DFT results

non-crystalline InGaZnO<sub>4</sub> formed by cooling at 270 kelvin per picosecond, 13 O atoms (those within 4 Å of the defect) at an O vacancy holding one H (charge -1; as H on metal; the missing O was bonded to 2 In, 1 Ga and 1 Zn; nearest metals Zn at 1.8 Å, In at 1.8 Å, Ga at 1.9 Å, In at 2.7 Å and Ga at 3.3 Å) | r²SCAN (remark: not checked against measurements; a learned potential made the glass; it may ionize in a larger cell; metals trap two of the electrons, and in HSE06 such forms are almost never as stable as charge +1; includes a lasting rearrangement of the glass; without the cell's charged background, about 0.2 eV higher per unit of positive charge) | mean initial-state chemical shift in O 1s binding energy with respect to the same sites in the defect-free host: -0.09 eV